formula  space group  case  theory  result
InTa₈  I4/mmm  cell parameters taken from Ta₈Al  r2SCAN+SOC  electronic DOS in a window of about ±0.2 eV centered on the Fermi energy 0.928 states/eV per atom
Cu₂Ag₄Sc₂B  I4/mmm  cell parameters taken from Sc₂Rh₄Cu₂B  GGA-PBEsol  electronic DOS in a window of about ±0.2 eV centered on the Fermi energy 0.666 states/eV per atom
ordered Ba₂Sb₀.₅P₀.₅  P4/mmm  -  r2SCAN+SOC  electronic DOS in a window of about ±0.2 eV centered on the Fermi energy 0.551 states/eV per atom
AlAgPd₂  P4/mmm  -  GGA-PBEsol  electronic DOS in a window of about ±0.2 eV centered on the Fermi energy 0.295 states/eV per atom; mean magnitude of the group velocity on the Fermi surface 8.852 10⁵ m/s; Hill shear modulus 56.57 GPa; E_VRH 151.7 GPa; elastic stiffness coefficient c11 233.5 GPa; elastic stiffness coefficient c12 107.0 GPa